Computed values

When an O atom (bonded to 1 In, 1 Ga and 1 Zn; 3.90 Å from the defect) at an O vacancy holding one H (charge +1; as H on metal; the missing O was bonded to 1 In and 2 Ga; nearest metals In at 2.0 Å, Ga at 2.7 Å, Ga at 2.9 Å, Zn at 3.2 Å and Zn at 3.3 Å) in low-density non-crystalline InGaZnO₄ (mass density 4.75 g/cm³) is calculated with HSE06 on r2SCAN geometries (remark: such values missed their lab check; a learned potential made the glass; includes a lasting rearrangement of the glass), the electric quadrupole coupling constant C_Q of the O-17 nucleus is 4.80 MHz.